{"formula": "As on Si's site near the interface of SiO2 on Si0.75Ge0.25(001) strained to Si", "case": "layer: amorphous SiO₂, distance from interface 1: 1.2 Å, bonded atoms: 4 O", "xc": "HSE06", "remark": "one site in one model; the defect moves or rebonds away from this site", "net spin moment (charge state -1) [μB]": 0.00, "length of the As atom's shortest bond, to O (charge state -1) [Å]": 1.765, "intrinsic atomic orbital (IAO) charge of the As atom (charge state -1) [e]": 1.34}
{"formula": "interstitial O atom near the interface of Al₂O₃ with GaN(0001)", "case": "0.1 Å into the amorphous Al2O3 from interface 2, the N face, (000-1), of GaN against Al2O3, bonded to 3 Al at charge 0, bonded to 3 Al at charge -2", "xc": "HSE06", "remark": "one site in one model; the defect moves or rebonds away from this site; its depth differs with its charge", "net spin moment (charge state -2) [μB]": 0.00, "length of the O atom's shortest bond, to Al (charge state -2) [Å]": 1.837, "intrinsic atomic orbital (IAO) charge of the O atom (charge state -2) [e]": -0.88}
{"formula": "substitutional B on the C sublattice with added H, close to the interface of SiO₂ on 4H-SiC(112̄0)", "case": "2.2 Å into the 4H-SiC from interface 1", "xc": "HSE06", "remark": "one site in one model; the passivant doesn't stay bonded at the defect; its depth differs with its charge", "net spin moment (charge state +3) [μB]": 1, "largest Hirshfeld spin of one atom, on B (charge state +3) [μB]": 0.25}
{"formula": "an O vacancy near the interface of Si2N2O on Si(001)", "case": "1.9 Å into the amorphous Si2N2O from interface 1, at a site bonded to 2 Si", "xc": "HSE06", "remark": "one site in one model", "net spin moment (charge state +1) [μB]": 1, "shortest distance across the vacancy, Si-Si (charge state +1) [Å]": 4.06, "largest Hirshfeld spin of one atom, on Si (charge state +1) [μB]": 0.58}